DFT results

crystal; case; method; remark; core-level C 1s binding energy (from the vacuum level of the adsorbate-free surface, calibrated to one measured line) [eV]
bare β-Si₃N₄ (0001) surface; "C atom (bonded to 3 H and Pt; C-Pt 1.99 Å) of intact adsorbed Pt(MeCp)Me3, surface coverage 0.67 nm⁻²"; PBEsol ΔSCF on r²SCAN+rVV10 geometries; "its lab check passed, but had no case like this; the surface is metastable, as it has a lower form; partly dissociated, with a bond stretched by over 18%; at best metastable, as a reacted form is lower"; 290.92
bare, unpassivated (0001) surface of the α polymorph of Al₂O₃; C atom (bonded to O and Co, and to O of the surface) of intact adsorbed dicobalt hexacarbonyl tert-butylacetylene, surface coverage 0.73 nm⁻²; HSE06 ΔSCF on r²SCAN+rVV10 geometries; "its lab check passed, but had no case like this; a bond of the surface opens; less sure, as electrons probably drifted into a level that the hole pulls down"; 293.60
α-cristobalite SiO2(101) with 2.4 OSiMe3 and 2.4 OH per nm²; "C atom (in a molecule with no bond to the surface; bonded to N and 3 C; one of 2 alike) of intact adsorbed W(NtBu)2(NMe2)2, coverage 0.61 per nm²"; PBEsol ΔSCF on r²SCAN+rVV10 geometries; "its lab check passed, but had no case like this; one of several forms of this termination"; 290.49
bare monoclinic ZrO2(-111); "C atom (bonded to 3 H and C; one of 4 alike) of intact adsorbed Zr(NEtMe)4, coverage 0.75 per nm²"; HSE06 ΔSCF on r²SCAN+rVV10 geometries; its lab check passed, but had no case like this; 289.74